monoclinic zirconia, La replacing Zr complexed with Nb replacing Zr, charge +1, spin 1/2, about C1 symmetry, nucleus: Nb with 7 O at 1.87 to 2.30 Å, part of the defect, 4.65 Å from the atom with the most spin by HSE06 hybrid DFT (remark: transition-metal guests' couplings missed their lab check; a lower, rearranged state exists) → smallest-magnitude principal value of the ⁹³Nb hyperfine tensor 0.09 MHz, ⁹³Nb principal hyperfine coupling constant of intermediate magnitude -0.45 MHz, ⁹³Nb principal hyperfine coupling constant of largest magnitude -0.60 MHz, core-polarisation contribution to A_iso(⁹³Nb) 0.01 MHz